Within Boltzmann equation in r2SCAN, wurtzite-stannite CdCu₂SiS₄ is found to have a relative coherence contribution to the lattice thermal conductivity at room temperature (BTE, r2SCAN) of 3.47 %, a ratio of κL in the most conductive direction to that in the least conductive at room temperature (Boltzmann transport, r²SCAN) of 1.32, a κ_lat along the lowest-conductivity axis (T = 300 K, BTE, r²SCAN) of 3.22 W/m-K, an average relative linewidth ⟨Γ/ω⟩ at room temperature from the r2SCAN phonon Boltzmann equation of 2.98 % and an average lattice thermal conductivity at room temperature (r2SCAN) of 3.91 W/m-K.
Within Boltzmann equation in r2SCAN, NbCoO₄ in C2/m is found to have a relative coherence contribution to the lattice thermal conductivity at room temperature (BTE, r2SCAN) of 1.02 %, a ratio of κL in the most conductive direction to that in the least conductive at room temperature (Boltzmann transport, r²SCAN) of 1.33, a κ_lat along the lowest-conductivity axis (T = 300 K, r²SCAN) of 23.5 W/m-K, an average relative linewidth ⟨Γ/ω⟩ at room temperature from the r2SCAN phonon Boltzmann equation of 0.76 % and an isotropic average of the lattice thermal conductivity tensor at room temperature (Boltzmann transport, r2SCAN meta-GGA) of 26.24 W/m-K.
Within Boltzmann equation in r2SCAN, Bi₂Ba₂O₅ in P2₁/c is found to have a relative coherence contribution to the lattice thermal conductivity at room temperature (BTE, r2SCAN) of 32.15 %, a ratio of κL in the most conductive direction to that in the least conductive at room temperature (Boltzmann transport, r²SCAN) of 1.58, a κ_lat along the lowest-conductivity axis (T = 300 K, BTE, r²SCAN) of 1.01 W/m-K, an average relative linewidth ⟨Γ/ω⟩ at room temperature from the r2SCAN phonon Boltzmann equation of 6.42 % and an average lattice thermal conductivity at room temperature (r2SCAN) of 1.28 W/m-K.
ordered GaSe₀.₇₅S₀.₂₅ in P6₃mc was studied in Boltzmann equation in r2SCAN+rVV10, where its relative coherence contribution to the lattice thermal conductivity at room temperature (BTE, r2SCAN) equals 0.00 %, its ratio of κL in the most conductive direction to that in the least conductive at room temperature (Boltzmann transport, r²SCAN) equals 26.83, its κ_lat along the lowest-conductivity axis (T = 300 K, BTE, r²SCAN) equals 0.94 W/m-K, its average relative linewidth ⟨Γ/ω⟩ at room temperature from the r2SCAN phonon Boltzmann equation equals 0.70 % and its isotropic average of the lattice thermal conductivity tensor at room temperature (Boltzmann transport, r2SCAN meta-GGA) equals 17.11 W/m-K.
K₃BAs₂ in C2/c was studied in Boltzmann equation in r2SCAN, where its relative coherence contribution to the lattice thermal conductivity at room temperature (BTE, r2SCAN) equals 23.95 %, its ratio of κL in the most conductive direction to that in the least conductive at room temperature (Boltzmann transport, r²SCAN) equals 1.53, its κ_lat along the lowest-conductivity axis (T = 300 K, BTE, r²SCAN) equals 0.56 W/m-K, its average relative linewidth ⟨Γ/ω⟩ at room temperature from the r2SCAN phonon Boltzmann equation equals 5.74 % and its average lattice thermal conductivity at room temperature (r2SCAN) equals 0.70 W/m-K.
Within Boltzmann equation in r2SCAN, Bi₂CaO₆ in P3̄1m is found to have a relative coherence contribution to the lattice thermal conductivity at room temperature (BTE, r2SCAN) of 3.04 %, a lattice thermal conductivity anisotropy κ_max/κ_min at room temperature (r2SCAN) of 2.21, a κ_lat along the lowest-conductivity axis (T = 300 K, r²SCAN) of 3.73 W/m-K, a r2SCAN average phonon linewidth-to-frequency ratio at room temperature of 1.5 % and an isotropic average of the lattice thermal conductivity tensor at room temperature (Boltzmann transport, r2SCAN meta-GGA) of 6.72 W/m-K.
Within Boltzmann equation in r2SCAN, Sr₃As₄ in Fdd2 is found to have a relative coherence contribution to the lattice thermal conductivity at room temperature (BTE, r2SCAN) of 9.11 %, a ratio of κL in the most conductive direction to that in the least conductive at room temperature (Boltzmann transport, r²SCAN) of 1.11, a κ_lat along the lowest-conductivity axis (T = 300 K, r²SCAN) of 1.56 W/m-K, an average relative linewidth ⟨Γ/ω⟩ at room temperature from the r2SCAN phonon Boltzmann equation of 1.78 % and an isotropic average of the lattice thermal conductivity tensor at room temperature (Boltzmann transport, r2SCAN meta-GGA) of 1.63 W/m-K.
Ga₂Zn₂O₅ in R3m was studied in Boltzmann equation in r2SCAN, where its relative coherence contribution to the lattice thermal conductivity at room temperature (BTE, r2SCAN) equals 4.05 %, its ratio of κL in the most conductive direction to that in the least conductive at room temperature (Boltzmann transport, r²SCAN) equals 1.18, its κ_lat along the lowest-conductivity axis (T = 300 K, BTE, r²SCAN) equals 9.18 W/m-K, its r2SCAN average phonon linewidth-to-frequency ratio at room temperature equals 3.0 % and its average lattice thermal conductivity at room temperature (r2SCAN) equals 10.26 W/m-K.